Simulation summary

According to r2SCAN+SOC, the (100) surface of HfNbSn (I4/mmm) (8.0 Å film) has an electron work function of 4.35 eV.
At the r2SCAN+D3(BJ) level, the (1 0 0) face of Sc2In3 (P4/m, no. 83) (3.5 Å thick film) shows an electron work function of 3.84 eV.
According to DFT-LDA, the (1 0 0) face of Zr6PtPd (I4/mmm, no. 139) (11.7 Å thick film) has an electron work function of 3.46 eV.
At the r²SCAN level, the (10-10) face of MgYRh (P-62m, no. 189) (12.5 Å thick film) shows an electron work function of 2.99 eV.
At the HSE level, the (1 1 0) face of CaAgGa4 (C2/m, no. 12) (15.3 Å thick film) shows an electron work function of 3.81 eV.
According to GGA-PBEsol, the (0 1 0) face of Mg2Si (Pnma, no. 62) (4.2 Å thick film) has an electron work function of 3.28 eV.
According to r²SCAN, the (1 0 0) face of La2NiGaSi2 (Imm2, no. 44) (8.3 Å thick film) has an electron work function of 3.24 eV.
According to GGA-PBEsol, the (0 1 0) face of Si4C3Ge (Pmn2_1, no. 31) (11.5 Å thick film) has an electron work function of 4.48 eV.
At the vdW-DF-cx level, the (0 0 1) face of Ta2MoO6 (P4_2/mnm, no. 136) (17.0 Å thick film) shows an electron work function of 3.52 eV.
At the r²SCAN level, the (1 1 0) face of AuAg4 (I4/m, no. 87) (4.5 Å thick film) shows an electron work function of 4.12 eV.
At the r2SCAN+SOC level, the (0 0 1) face of Ta5Ru6Pt (Immm, no. 71) (6.3 Å thick film) shows an electron work function of 4.82 eV.
At the r²SCAN level, the (0001) surface of Fe4Co3 (R-3m) (11.3 Å film) shows an electron work function of 3.98 eV.
At the GGA-PBEsol level, the (10-10) face of MgSc4PtCu2 (R-3m, no. 166) (4.0 Å thick film) shows an electron work function of 3.28 eV.
According to HSE, a (0001) thin film of MnIr2Al4 (film thickness ~13 Å, plane indexed on the ordered lattice, Ga replacing the outermost Al atoms) (remark: doubtful) has an electron work function of 4.26 eV.
At the GGA-PBEsol level, a (101) thin film of BaMgAu (film thickness ~12 Å, plane indexed on the ordered lattice, Ge replacing the outermost Au atoms) shows an electron work function of 3.49 eV.
According to optB88-vdW, the (1 1 0) face of HfZr2TiN4 (P4mm, no. 99) (9.0 Å thick film) has an electron work function of 2.53 eV.
According to GGA-PBEsol, the (0 0 1) face of SrMgAg (Pnma, no. 62) (8.8 Å thick film) has an electron work function of 2.62 eV.
According to r²SCAN, the (110) surface of Zr4TiZn5 (P4/mmm) (9.2 Å film) has an electron work function of 4.05 eV.
At the GGA-PBEsol level, the (0 1 0) face of SbAs2Se6 (C2/c, no. 15) (10.4 Å thick film) shows an electron work function of 5.33 eV.
At the r2SCAN+rVV10 level, the (11-20) face of MoMnGaC (P-3m1, no. 164) (5.9 Å thick film) shows an electron work function of 4.11 eV.
At the HSE level, the (1 0 0) face of BaAu2Ga2 (I4/mmm, no. 139) (9.1 Å thick film) shows an electron work function of 3.53 eV.
According to r²SCAN, the (1 1 0) face of TaMo8 (I4/mmm, no. 139) (13.3 Å thick film) has an electron work function of 4.53 eV.
According to r²SCAN, the (1 1 0) face of PtGaAl4 (I4_1/amd, no. 141) (8.4 Å thick film) has an electron work function of 4.57 eV.
According to GGA-PBEsol, the (1 1 0) face of Ti5CN4 (I4/mmm, no. 139) (8.4 Å thick film) has an electron work function of 3.10 eV.